Task: estimate the DFT (LDA) result for a B-on-C substitution (BC) (next to 4 Si) in SiGeC2 (P-4m2) (1 out of 16).
Answer: calculated largest gap near EF 1.133 eV and calculated energy of the lowest unoccupied state relative to the highest occupied state 0.000 eV

Q: What does DFT-r2SCAN give for an O-on-N substitution (ON) in BN (Fmm2) (+0.75% (010) epitaxial strain, dopant fraction 1/12) (remark: doubtful: it includes the strain energy of another functional's geometry)?
A: The ΔE_sub is 1.5 eV.